Calculated properties

gas-phase reaction Rh(hfac)(C2H4)2 + H2 → RhH(C2H4)2 + Hhfac, hfac: hexafluoroacetylacetonato by CCSD(T)//PBE0-D3(BJ) (remark: not checked against measurements; the saddle lies below the separated products; oxidative addition wasn't searched) -> single-step enthalpy of the transition state relative to separated reactants at 298 K 120.9 kJ mol⁻¹
gas-phase reaction of RhCl(CO)2 with N2H4 giving the oxidative-addition product Rh(NH2)2Cl(CO)2 by ωB97M-V//ωB97X-D3(BJ) (remark: this method missed its lab check on activation energies; spin-contaminated) -> activation enthalpy at 298 K relative to the separated reactants on the singlet surface 66.5 kJ mol⁻¹